{"formula": "aqueous-phase deprotonation [Ga(C2H7NO)(H2O)4]³⁺ → [Ga(C2H7NO)(OH)(H2O)3]²⁺ + H⁺", "case": "ligand, in any protonation state: ethanolamine", "xc": "LC-ωPBE-D3(BJ)/SMD//B3LYP-D4 with no outer waters and a literature proton hydration energy", "remark": "the same calculation in ωB97M-V/SMD missed its lab check; the method's mean absolute error on like measurements is 4.1 log units", "pKa value at 25 °C": -1.3}
{"formula": "reaction [CrF3(H2O)3](aq) ⇌ [CrF3(OH)(H2O)2]⁻(aq) + H⁺(aq)", "xc": "ωB97M-V/SMD//B3LYP-D4 with no outer waters and a literature proton hydration energy", "remark": "this method missed its lab check; the method's mean absolute error on like measurements is 4.1 log units; a structure keeps a stray imaginary mode", "pKa value at 25 °C": 6.5, "standard reaction free energy ΔG° at 25 °C [kJ mol⁻¹]": 37.4}
{"formula": "the aqueous equilibrium [Ag(HSO4)(H2O)3] ⇌ [Ag(SO4)(H2O)3]⁻ + H⁺", "case": "ligand, in any protonation state: sulfate", "xc": "r²SCAN-D4/SMD//B3LYP-D4 with no outer waters and a literature proton hydration energy", "remark": "the same calculation in ωB97M-V/SMD missed its lab check; the method's mean absolute error on like measurements is 4.0 log units; a structure keeps a stray imaginary mode", "pKa value at 25 °C": 2.0}
{"formula": "reaction [NbO(OH)3(H2O)2](aq) ⇌ [NbO(OH)4(H2O)]⁻(aq) + H⁺(aq)", "xc": "ωB97M-V/SMD//B3LYP-D4 with 12 explicit outer waters", "remark": "this method missed its lab check; the method's mean absolute error on like measurements is 1.6 log units", "pKa value at 25 °C": 5.7, "standard reaction free energy ΔG° at 25 °C [kJ mol⁻¹]": 32.8}
{"formula": "aqueous-phase deprotonation [Mn(NH3)(H2O)5]³⁺ → [Mn(NH3)(OH)(H2O)4]²⁺ + H⁺", "xc": "ωB97M-V/SMD//B3LYP-D4 with 12 explicit outer waters", "remark": "this method missed its lab check; the method's mean absolute error on like measurements is 1.6 log units; a structure keeps a stray imaginary mode", "pKa value at 25 °C": 0.0, "standard reaction free energy ΔG° at 25 °C [kJ mol⁻¹]": 0.1}
{"formula": "aqueous ionization of [Ge(OH)(H2O)3]⁺ to [Ge(OH)2(H2O)] and H⁺ accompanied by H2O loss", "xc": "DLPNO-CCSD(T)/CBS//B3LYP-D4 plus ωB97M-V/SMD solvation with no outer waters and a literature proton hydration energy", "remark": "the same calculation in ωB97M-V/SMD missed its lab check; the method's mean absolute error on like measurements is 4.4 log units", "pKa value at 25 °C": -4.0}
{"formula": "reaction [Ni(C6H4O2)(H2O)4](aq) ⇌ [Ni(C6H4O2)(OH)(H2O)3]⁻(aq) + H⁺(aq)", "case": "ligand, in any protonation state: catecholate", "xc": "ωB97M-V/C-PCM//B3LYP-D4 with no outer waters and a literature proton hydration energy", "remark": "the same calculation in ωB97M-V/SMD missed its lab check; a structure keeps a stray imaginary mode", "pKa value at 25 °C": 14.5}
{"formula": "H⁺ release from aqueous [Cu(NH2OH)(H2O)3]⁺ yielding dissolved [Cu(NH2OH)(OH)] plus 2 H2O", "case": "ligand, in any protonation state: hydroxylamine", "xc": "ωB97M-V/SMD//B3LYP-D4 with no outer waters and a literature proton hydration energy", "remark": "this method missed its lab check; the method's mean absolute error on like measurements is 4.1 log units", "pKa value at 25 °C": 5.1, "standard reaction free energy ΔG° at 25 °C [kJ mol⁻¹]": 29.0}
{"formula": "reaction [PdCl2(H2O)2](aq) ⇌ [PdCl2(OH)(H2O)]⁻(aq) + H⁺(aq)", "xc": "r²SCAN-D4/SMD//B3LYP-D4 with 12 explicit outer waters", "remark": "the same calculation in ωB97M-V/SMD missed its lab check; the method's mean absolute error on like measurements is 2.6 log units", "pKa value at 25 °C": 2.8}
{"formula": "reaction [Co(SO4)(H2O)5](aq) ⇌ [Co(SO4)(OH)(H2O)4]⁻(aq) + H⁺(aq)", "case": "ligand, in any protonation state: sulfate", "xc": "ωB97M-V/C-PCM//B3LYP-D4 with no outer waters and a literature proton hydration energy", "remark": "the same calculation in ωB97M-V/SMD missed its lab check", "pKa value at 25 °C": 10.8}
{"formula": "[Ta(C6H6O7)(OH)3(H2O)] = [Ta(C6H5O7)(OH)3]⁻ + H2O + H⁺ in water", "case": "ligand, in any protonation state: citrate", "xc": "PBE0-D3(BJ)/SMD//B3LYP-D4 with no outer waters and a literature proton hydration energy", "remark": "the same calculation in ωB97M-V/SMD missed its lab check; the method's mean absolute error on like measurements is 4.1 log units", "pKa value at 25 °C": -1.1}
{"formula": "deprotonation of [Ti(H3SiO4)(OH)(H2O)4]²⁺ in water to give [Ti(H3SiO4)(OH)2(H2O)3]⁺ and H⁺", "case": "ligand, in any protonation state: silicate", "xc": "ωB97M-V/SMD//B3LYP-D4 with no outer waters and a literature proton hydration energy", "remark": "this method missed its lab check; the method's mean absolute error on like measurements is 4.1 log units", "pKa value at 25 °C": -7.8, "standard reaction free energy ΔG° at 25 °C [kJ mol⁻¹]": -44.5}
{"formula": "the aqueous equilibrium [Co(H2O2)(O2)(H2O)4]⁺ ⇌ [Co(HO2)(O2)(H2O)4] + H⁺", "case": "ligand, in any protonation state: peroxide", "xc": "ωB97M-V/C-PCM//B3LYP-D4 with no outer waters and a literature proton hydration energy", "remark": "the same calculation in ωB97M-V/SMD missed its lab check; a ligand is largely a radical, so the oxidation state is only formal", "pKa value at 25 °C": 3.1}
{"formula": "acid dissociation [BiCl(H2O)7]²⁺ ⇌ [BiCl(OH)(H2O)4]⁺ + 2 H2O + H⁺ in water", "xc": "ωB97M-V/C-PCM//B3LYP-D4 with no outer waters and a literature proton hydration energy", "remark": "the same calculation in ωB97M-V/SMD missed its lab check", "pKa value at 25 °C": -4.2}
{"formula": "deprotonation of [Ru(C3H4N2)(H2O)5]²⁺ in water to give [Ru(C3H4N2)(OH)(H2O)4]⁺ and H⁺", "case": "ligand, in any protonation state: pyrazole", "xc": "DLPNO-CCSD(T)/CBS//B3LYP-D4 plus ωB97M-V/SMD solvation with no outer waters and a literature proton hydration energy", "remark": "the same calculation in ωB97M-V/SMD missed its lab check; the method's mean absolute error on like measurements is 4.4 log units", "pKa value at 25 °C": 9.9}
{"formula": "the aqueous equilibrium [GeCl(OH)3] + H2O ⇌ [GeCl(OH)4]⁻ + H⁺", "xc": "r²SCAN-D4/SMD//B3LYP-D4 with no outer waters and a literature proton hydration energy", "remark": "the same calculation in ωB97M-V/SMD missed its lab check; the method's mean absolute error on like measurements is 4.0 log units", "pKa value at 25 °C": 3.6}
{"formula": "acid dissociation [Ru(NO3)(H2O)5]⁺ ⇌ [Ru(NO3)(OH)(H2O)4] + H⁺ in water", "case": "ligand, in any protonation state: nitrate", "xc": "PBE0-D3(BJ)/SMD//B3LYP-D4 with no outer waters and a literature proton hydration energy", "remark": "the same calculation in ωB97M-V/SMD missed its lab check; the method's mean absolute error on like measurements is 4.1 log units", "pKa value at 25 °C": 12.8}
{"formula": "aqueous-phase reaction Ge(H3SiO4)(OH)3 + H2O → Ge(H3SiO4)(OH)4⁻ + H⁺", "case": "ligand, in any protonation state: silicate", "xc": "ωB97M-V/SMD//B3LYP-D4 with 12 explicit outer waters plus a DLPNO-CCSD(T) correction found without them", "remark": "the same calculation in ωB97M-V/SMD missed its lab check; the method's mean absolute error on like measurements is 1.9 log units", "pKa value at 25 °C": 11.0}
{"formula": "ionization equilibrium [SiO(OH)3]⁻ ⇌ H⁺ + [SiO2(OH)2]²⁻ in water", "xc": "LC-ωPBE-D3(BJ)/SMD//B3LYP-D4 with no outer waters and a literature proton hydration energy", "remark": "the same calculation in ωB97M-V/SMD missed its lab check; the method's mean absolute error on like measurements is 4.1 log units", "pKa value at 25 °C": 25.0}
{"formula": "deprotonation of [MoO(H2O)5]²⁺ in water to give [Mo(OH)3(H2O)3]⁺ and H⁺", "xc": "r²SCAN-D4/SMD//B3LYP-D4 with no outer waters and a literature proton hydration energy", "remark": "the same calculation in ωB97M-V/SMD missed its lab check; the method's mean absolute error on like measurements is 4.0 log units", "pKa value at 25 °C": -5.0}
{"formula": "acid dissociation [Co(C2H4NO2)(H2O)4]⁺ ⇌ [Co(C2H4NO2)(OH)(H2O)3] + H⁺ in water", "case": "ligand, in any protonation state: glycinate", "xc": "PBE0-D3(BJ)/SMD//B3LYP-D4 with no outer waters and a literature proton hydration energy", "remark": "the same calculation in ωB97M-V/SMD missed its lab check; the method's mean absolute error on like measurements is 4.1 log units", "pKa value at 25 °C": 13.0}
{"formula": "deprotonation of [Fe(C2H3O2)(H2O)5]²⁺ in water to give [Fe(C2H3O2)(OH)(H2O)4]⁺ and H⁺", "case": "ligand, in any protonation state: acetate", "xc": "LC-ωPBE-D3(BJ)/SMD//B3LYP-D4 with no outer waters and a literature proton hydration energy", "remark": "the same calculation in ωB97M-V/SMD missed its lab check; the method's mean absolute error on like measurements is 4.1 log units", "pKa value at 25 °C": -0.7}
{"formula": "the aqueous equilibrium [RuF3(H2O)3] ⇌ [RuF3(OH)(H2O)2]⁻ + H⁺", "xc": "PBE0-D3(BJ)/SMD//B3LYP-D4 with no outer waters and a literature proton hydration energy", "remark": "the same calculation in ωB97M-V/SMD missed its lab check; the method's mean absolute error on like measurements is 4.1 log units", "pKa value at 25 °C": 7.7}
{"formula": "H⁺ release from aqueous [Zn(CH2N5)(H2O)5]⁺ yielding dissolved [Zn(CH2N5)(OH)(H2O)2] plus 2 H2O", "case": "ligand, in any protonation state: 5-aminotetrazolate", "xc": "ωB97M-V/SMD//B3LYP-D4 with 12 explicit outer waters plus a DLPNO-CCSD(T) correction found without them", "remark": "the same calculation in ωB97M-V/SMD missed its lab check; the method's mean absolute error on like measurements is 1.9 log units", "pKa value at 25 °C": 5.7}